DFT results

Calculations on a substitutional nitrogen impurity in diamond (carbon) (charge state -1) with r²SCAN yield an on-site force constant of N (softest direction) of 24.6 eV/Å², an on-site force constant of N (intermediate direction) of 53.3 eV/Å² and an on-site force constant of N (stiffest direction) of 53.3 eV/Å².